Calculated properties

| formula | symmetry | system | functional | result |
|---|---|---|---|---|
| ZrMoC (zirconium molybdenum carbide) | P31m, No. 157 | - | r2SCAN | ΔE$_{f}$ -0.5 eV atom⁻¹ |
| TiCl$_{3}$ (titanium chloride) | R-3, No. 148 | at a pressure of 3 GPa | TASK | net magnetization 0.2 μ_B/atom |
| Ge2S3Se | Pm | - | rVV10 | lowest ω$_{opt}$(Γ) (< 0 if imaginary) 84.74 cm-1 |
| Zr$_{2}$CAs | R3m, No. 160 | - | HSE06 | calculated E$_{gap}$ 0.0 eV |